Computed values

We ran MACE-MPA-0+D3(BJ) (machine-learned potential) on a Pb_Ag center in chalcopyrite GaAgTe₂ (sublattice concentration 1/8) and found that its substitution energy is 0.7 eV.
When rutile HfO₂ is calculated with PBE, the maximum zone-centre vibrational frequency of the computational cell is 777.2 cm-1.
We ran r2SCAN+D3(BJ) on GaTlSeTe [R3m] and found that its a-axis length is 4.096 Å and its c-axis length is 25.00 Å.
We ran PBE on the beta-Sn₃N₄ (0001) surface (8.7 Å slab) and found that its average nearest-neighbour interatomic distance is 2.030 Å, its separation of the film's two opposite outermost atomic planes is 7.708 Å and its min. internuclear distance is 1.971 Å.
We ran PBEsol on ordered Ta₀.₅Nb₁.₅O₅ [Cm] and found that its calculated density is 5.344 g cm⁻³, its average nearest-neighbour interatomic distance is 1.927 Å, its a-axis length is 7.668 Å, its b lattice parameter is 7.712 Å, its c-axis length is 6.793 Å and its β (conventional cell) is 106.5 °.
We ran r2SCAN on an In_Zn center in ZnCuO₂ [R3m] (dopant: In, 25%) and found that its a-axis length is 3.256 Å, its average distance from the dopant site to its 4 nearest neighbors is 2.063 Å and its volumetric strain based on volume per atom is 4.883 %.
We ran PBEsol+D3(BJ) on the ordered Na₀.₅Li₀.₅H₂N (0 1 0) surface [Fdd2] (8.4 Å slab) and found that its EA is 1.7 eV.
When a sheet of BiSbTe₃ [C2/m] (2-layer) is calculated with HSE06, the computed direct band gap is 0.738 eV.
When Ni2Ge3 [P-3m1] is calculated with PBE, the heat of formation is -0.1 eV/atom.
We ran r2SCAN on the VSb₂ (1 0 1) surface [I4/mcm] (6.3 Å slab) (remark: doubtful) and found that its workfunction is 4.4 eV.
We ran PET-OMAD-S (machine-learned potential) on Bi₂Pt₂ScLu [R3m] (remark: without LO-TO splitting) and found that its highest-frequency Γ mode without LO–TO splitting is 215 cm-1.
When the zinc-blende ZnSe (1 1 0) surface (11.8 Å slab) is calculated with PET-OMat-S (machine-learned potential), the surface energy σ is 0.3 J m⁻². In the lab, it shows a surface energy of 0.6 J/m² ((110) face, fracture energy, fracture experiments).